Calculated properties

detailed balance with unit sticking on RPBE//rev-vdW-DF2 gives C6H6 adsorbed on Ru(10-11) (remark: the same calculation in rev-vdW-DF2 missed its lab check on binding energies) a log10 k_des (s⁻¹) at 200 °C of 8.2, a log10 k_des (s⁻¹) at 300 °C of 9.7 and a log10 k_des (s⁻¹) at 400 °C of 10.8.
detailed balance with unit sticking on rev-vdW-DF2 predicts that SiI₂(CH₃)₂ on Mo(110) (remark: this method missed its lab check on binding energies; some starts fell apart, so it may be short-lived) has a log10 k_des (s⁻¹) at 200 °C of 1.2, a log10 k_des (s⁻¹) at 300 °C of 3.8 and a log10 k_des (s⁻¹) at 400 °C of 5.6.
detailed balance with unit sticking on RPBE//rev-vdW-DF2 gives MoOI on Si-terminated tetragonal MoSi₂(112) (remark: the same calculation in rev-vdW-DF2 missed its lab check on binding energies) a log10 k_des (s⁻¹) at 200 °C of -29.9, a log10 k_des (s⁻¹) at 300 °C of -21.4 and a log10 k_des (s⁻¹) at 400 °C of -15.5.
detailed balance with unit sticking on optB88-vdW//rev-vdW-DF2 predicts that SiH₃CH₃/C49-TiSi₂(021) (Si-terminated, a < c < b) (remark: the same calculation in rev-vdW-DF2 missed its lab check on binding energies) has a log10 k_des (s⁻¹) at 200 °C of 12.3, a log10 k_des (s⁻¹) at 300 °C of 12.8 and a log10 k_des (s⁻¹) at 400 °C of 13.1.